We ran r2SCAN+U+rVV10 on the cesium iron iodide Cs3FeI5 (space group I4/mcm, #140) and found that its mass per unit volume is 4.37 g/cm3 and its formation energy with respect to competing phases is -3 meV atom⁻¹.
When the cesium magnesium telluride Cs2MgTe2 (space group Ibam, #72) is calculated with r2SCAN+rVV10, the shear modulus is 5 GPa and the Young's modulus is 13 GPa.